Calculated properties

Ba2O9SrTi3 (space group P4mm)
functional: r2SCAN meta-GGA
effective mass of electrons: 0.64 m_0

BaO6PbZr2 (space group Pmm2)
functional: LAK
effective mass of electrons: 0.71 m_0

Al5As6In2P (space group Cm), +1.8% shear deformation between [100] and [010]
functional: DFT (PBE)
effective mass of electrons: 0.08 m_0

NbO6SbSr2 (space group Amm2)
functional: DFT (PBE)
effective mass of electrons: 1.75 m_0